1. iridium(VI) oxide (R-3c): hybrid DFT (HSE06) mean density of states in a window of roughly ±0.4 eV centred on E_F 0.331 states/eV per atom
2. Cu3GaS4 (I-42m): DFT (LDA) E_form -0.52 eV atom⁻¹
3. BaBiO2Br (I4mm), on the lattice of BaBiO2I: GW (G0W0@r2SCAN) computed minimum direct band gap 3.453 eV
4. Ni6SiGa (P4/mmm): optB86b-vdW E_form -0.39 eV atom⁻¹
5. MgYPt2Al2 (P-3m1): MACE-MPA-0 (machine-learned potential) bulk modulus 90 GPa
6. YHfZr2 (Cmmm): DFT (PBEsol) (remark: without LO-TO splitting) highest Γ-point phonon frequency 172 cm^-1
7. ZnCu6Si (P-6m2): DFT (PBEsol) (remark: without LO-TO splitting) highest Γ-point phonon frequency 283 cm^-1
8. Mg2SiSe4 (I-42m): DFT (r2SCAN) computed minimum direct band gap 3.546 eV
9. Hg3ZnS2Te2 (Amm2): DFT (LDA) E_form -0.27 eV atom⁻¹
10. Pb3ZnSTe3 (R3m): mBEEF average volume per atom 37.2 Å³ per atom
11. NbTa3 (Immm), at 8 GPa: DFT (PBEsol) (remark: without LO-TO splitting) highest Γ-point phonon frequency 203 cm^-1
12. CaSbO2Cl (P2_1/m), -2% biaxial strain in the (001) plane: DD-r2SCANH+SOC computed minimum direct band gap 6.036 eV